{"compound": "CdZnSSe", "space_group": "Pmm2", "system": "+1.5% biaxial strain in the (100) plane", "method": "Stillinger-Weber (force field)", "lowest zone-centre optic mode frequency (negative when imaginary) [cm⁻¹]": 126.5}
{"compound": "RuIr", "space_group": "P4/mmm, No. 123", "system": "+1.5% biaxial strain parallel to (001)", "method": "PBEsol", "lowest zone-centre optic mode frequency (negative when imaginary) [cm⁻¹]": 152.7}
{"compound": "Y4Se3", "space_group": "R-3m, No. 166", "method": "PET-OMat-S (machine-learned potential)", "lowest zone-centre optic mode frequency (negative when imaginary) [cm⁻¹]": 64.42}
{"compound": "fluorite-type CoSi2", "space_group": "Fm-3m", "system": "-4.5% biaxial strain in the (001) plane, other dimensions held", "method": "AM05", "lowest zone-centre optic mode frequency (negative when imaginary) [cm⁻¹]": 387.6}
{"compound": "silver gallium oxide (AgGaO2)", "space_group": "P3m1, No. 156", "method": "PBE", "lowest zone-centre optic mode frequency (negative when imaginary) [cm⁻¹]": 18.18}
{"compound": "lithium indium oxide (LiInO2)", "space_group": "R-3m, No. 166", "method": "PBEsol", "lowest zone-centre optic mode frequency (negative when imaginary) [cm⁻¹]": 114.1}
{"compound": "Zn6STe5", "space_group": "Cm, No. 8", "method": "Stillinger-Weber (force field)", "lowest zone-centre optic mode frequency (negative when imaginary) [cm⁻¹]": 59.95}
{"compound": "lead(II) fluoride (PbF2)", "space_group": "Fm-3m, No. 225", "system": "shear strain of +4.5% between the [110] and [001] directions", "experiment": "unstrained PbF2 (cubic, Fm-3m): refractive index 1.818 (single crystal, at 400 nm); unstrained PbF2 (fluorite, Fm-3m): electronic permittivity 2.9 (approximate value)", "method": "r²SCAN", "lowest zone-centre optic mode frequency (negative when imaginary) [cm⁻¹]": 94.10, "ε∞ (isotropic average)": 3.178, "direction-averaged n(0)": 1.783}